First-principles data

With a learned potential, quasi-harmonic to first order, on a structure that the potential relaxed and DFT didn't, we obtain for Sm2ZnGe2 (space group P4/mbm) an average linear thermal expansion coefficient at 300 K (machine-learning potential) of 17.5 ppm/K, a thermodynamic Grüneisen parameter at 300 K computed with a machine-learned interatomic potential of 2.10, a thermal pressure coefficient at 300 K from a machine-learning potential of 3.83 MPa/K, a MLIP-predicted coefficient of thermal expansion αa at 300 K of 26.6 ppm/K, a coefficient of thermal expansion in the b direction at 300 K calculated with a machine learning interatomic potential of 26.6 ppm/K and a thermal expansion coefficient along the c axis at 300 K from a machine-learned potential of -0.8 ppm/K.
With r2SCAN+rVV10, we obtain for RuIrSb2 (space group P21/m) a volume per atom of 18.5 Å³ per atom.
Calculations on CsPCl6 (space group R-3m) with LDA yield an inverse absorption coefficient α⁻¹ at 30.4 nm from time-dependent density functional theory of 186.9 nm, an inverse absorption coefficient α⁻¹ at 58.4 nm from time-dependent density functional theory of 10.4 nm, a TDDFT reflectance at 30.4 nm of 0.41 %, a TDDFT reflectance at 58.4 nm of 10.6 % and an absorption length ratio L_abs(30.4 nm)/L_abs(58.4 nm) of 18.0.
Calculations on GaAl (space group P4/mmm, #123) with r²SCAN yield a magnetic moment per atom of 0.00 μB/atom.
With r2SCAN+rVV10, we obtain for Ge2TeI2 (space group P-3m1, #164) a mh* along the heaviest direction of 0.97 mₑ, an energy separation between the highest and second-highest valence bands at the VBM k-point of 1.36 eV, a minimum energy separation to the next conduction band for states near the CBM of 0.00 eV, a minimum energy spacing between the highest and second-highest valence bands near the band edge of 1.05 eV and an avg. intralayer electron eff. mass of 0.52 mₑ.
Calculations on NaZr2Te3 (space group R3m, #160) with r²SCAN (remark: the magnetic order is undecided) yield a magnetic moment per atom of 0.05 μB/atom.
With r2SCAN+rVV10, we obtain for K2GeTe3 (space group P-1, #2) a formation energy per atom of -0.73 eV/atom.
Calculations on Cu3InCl6 (space group P31m) with rev-vdW-DF2 yield a volume per atom of 23.5 Å³ per atom.
With r2SCAN with independent particles and rev-vdW-DF2's gap, we obtain for GaTeI (space group Pna2_1, #33) (gap: own, wavelength: 589, thickness: 500) a difference in optical absorption threshold between polarizations of 0.13 eV, an abs. coeff. (589 nm) of 14.34 per μm, a theoretical maximum solar cell efficiency for a film 500 nm thick of 27.7 % and a high-frequency dielectric constant ε∞ in the independent-particle approximation of 8.00.
Calculations on Ti(SCN)2Cl2 (space group P2_1/c, #14) with r2SCAN+D4 (remark: without LO-TO splitting) yield a highest Γ-point phonon frequency of 2164 cm-1.
With r²SCAN, we obtain for Rb2ZrAs2 (space group Ibam, #72) a high-frequency dielectric constant ε∞ of 6.02.
With r²SCAN, we obtain for LaDyAl2O6 (space group R32, #155) (remark: 4f levels left out) a computed Eg (direct) of 5.19 eV.
With HSE, we obtain for Ti(SeO3)2 (space group Pa-3, #205) a formation energy per atom of -1.56 eV/atom.
Calculations on K16O7(O2) (space group Immm, #71) with HSE yield a computed band gap of 3.08 eV.
With GGA-PBEsol, we obtain for CaYPtZn (space group F-43m, #216) (wavelength: 633, thickness: 10) a chroma in the L*a*b* color space of 2, a flat-surface absorptance averaged over the solar spectrum of 39 %, a VLT of a 10 nm film of 52 % and a photon-energy span of the hyperbolic band of 0.00 eV.
With r²SCAN, we obtain for NbRh2B2 (space group P3_1, #144) a volume per atom of 11.3 Å³ per atom.
Calculations on Al4CrO5(OH)5 (space group Cmc2_1, #36) with r2SCAN+rVV10 yield a largest atomic magnetic moment of 2.37 Bohr magnetons, a Js of 0.00 T and an energy of the lowest non-ferromagnetic order relative to the ferromagnetic state of -1 meV per magnetic atom.
Calculations on Th2Co2Sn (space group Immm) with r²SCAN yield a largest atomic magnetic moment of 1.34 Bohr magnetons, a Js of 0.00 T, an absolute value of the spin polarization at EF of 0.0 % and an energy of the lowest non-ferromagnetic order relative to the ferromagnetic state of -24 meV per magnetic atom.
With HSE06+D3, we obtain for LuCl3 (space group P6_3/mmc, #194) a computed band gap of 4.71 eV.
With r²SCAN, we obtain for SrGaC3 (space group P6/mmm, #191) a ρ of 4.22 g/cm3, an energy above the convex hull of competing phases of -52 meV atom⁻¹, an energy of cohesion of 5.78 eV/atom and an electronic density of states at the Fermi level N(EF) of 0.23 per eV per atom.
With HSE, we obtain for InSCl (space group P2_1/m, #11) a computed band gap of 2.84 eV.
With G0W0 with spin-orbit coupling, we obtain for NaSbO2 (space group C2/c) a computed band gap of 2.94 eV.
With r²SCAN, we obtain for AgZn2InS4 (space group I-42m, #121) a high-frequency dielectric constant ε∞ of 6.00, a wavenumber of the softest optical phonon of 56 cm-1, a highest phonon frequency at Γ with the non-analytical term correction of 356 cm-1, a highest principal index of refraction of 2.47 and an average Born effective charge of In of 2.88 e.
With r²SCAN, we obtain for TiIrAl (space group P-62m, #189) a formation energy per atom of -0.95 eV/atom.